| Crystal | Symmetry | System | measured | Theory | Ionization energy [eV] |
|---|---|---|---|---|---|
| Hf2WTiO8 | Cmm2, No. 35 | (100)-oriented surface, 10.0-Å-thick slab | - | HSE06 hybrid DFT | 5.13 |
| CdInSbS | R3m | (11-20) surface, 6.6 Å film | - | r2SCAN meta-GGA | 5.33 |
| ordered MgSe0.5Te0.5 | I-42d, No. 122 | (110)-oriented surface, 8.8-Å-thick slab | - | r2SCAN+D4 | 6.17 |
| MgSbSe2Br | - | film, in (110) orientation,, ~11 Å thick, indexed on the ordered crystal's axes | - | DFT-LDA | 5.94 |
| KNaZnO2 | C2/c, No. 15 | (001)-oriented surface, 8.9-Å-thick slab | - | r2SCAN+rVV10 | 3.84 |
| rock-salt AgCl | Fm-3m, No. 225 | (001)-oriented surface, 10.9-Å-thick slab | AgCl (Fm-3m): ionisation energy 7.55 eV (UPS) | DFT-LDA | 5.86 |
| ordered In0.8Al0.2P0.4Sb0.6 | Cm, No. 8 | (010)-oriented surface, 8.7-Å-thick slab | - | HISS | 5.47 |
| ordered Ga0.8Al0.2As0.6Sb0.4 | R3m, No. 160 | (11-20)-oriented surface, 8.3-Å-thick slab | - | r2SCAN meta-GGA | 5.08 |
| FrKI2 | R-3m, No. 166 | (10-10)-oriented surface, 9.0-Å-thick slab | - | r2SCAN meta-GGA | 5.25 |
| ordered Cd0.2Hg0.4Zn0.4Se | Imm2, No. 44 | (100)-oriented surface, 4.2-Å-thick slab | - | HISS | 6.09 |
| ordered GaSe0.5S0.5 | P2/m, No. 10 | two-dimensional structure, 1 ML | - | MS0 | 6.16 |
| ordered Mg0.25Cd0.75S0.25Te0.75 | P3m1, No. 156 | (11-20)-oriented surface, 4.5-Å-thick slab | - | r2SCAN meta-GGA | 5.93 |
| SrCuAs | - | film, in (11-20) orientation,, ca. 8 Å thick, in the ordered crystal's own setting, outermost As sites occupied by Sb | - | HSE06 hybrid DFT | 3.32 |
| RaS2 | C2/c, No. 15 | (010)-oriented surface, 7.2-Å-thick slab | - | GGA-PBEsol | 3.50 |
| Mg2HgZnS4 | I-42m | (100) surface, 5.7 Å film | - | HISS+SOC | 6.84 |
| Pb4GeTe5 | I4, No. 79 | (110)-oriented surface, 7.1-Å-thick slab | - | r2SCAN meta-GGA | 4.79 |